First-principles data

Task: estimate the r²SCAN result for the Y-Sc-Zn compound YSc2Zn (#71).
Answer: ρ × λ (worst axis) 22.0 ×10⁻¹⁶ Ω m²